We ran revPBE+D3 on rutile GeO2 (P42/mnm) (+2% biaxial strain in the (001) plane, other dimensions held) and found that its E_strained − E_unstrained is 8.074 meV per atom and its average in-plane stress (tensile positive) is 6.301 GPa. We ran PBEsol on CaPbSn2O6 (P4/mmm) (at 5 GPa) and found that its a-axis length is 4.008 angstrom, its cell length c is 8.018 angstrom, its mass density is 7.488 g/cm^3, its nearest-neighbor distance averaged over all atoms is 2.162 angstrom, its minimum first-shell distance around Ca is 2.783 angstrom and its maximum distance from Ca to its first-shell neighbors is 2.834 angstrom. When Zr5CuSn3 (P6_3/mcm, No. 193) is calculated with PBEsol, the mean atomic volume is 21 Å³/atom. We ran PBEsol on ordered Ga0.25Al0.75N (P-4m2, No. 115) (ε_biax = -1.2% in the (110) plane) and found that its lowest optical-branch frequency at the BZ center (negative for an imaginary mode) is 183.1 cm⁻¹.